Simulation summary

r2SCAN+rVV10, for the best-conducting or the mean polarisation run on titanium aluminum silicide Ti2AlSi3 [Amm2] (remark: above a zero of ε1 at 0.92 eV that is too damped to count) finished: lowest plasmon energy (best-conducting or mean polarization) = 18.75 eV
r2SCAN, for the best-conducting or the mean polarisation run on intermetallic La3Pd4Zn7 [C2/m] finished: lowest plasmon energy (best-conducting or mean polarization) = 12.28 eV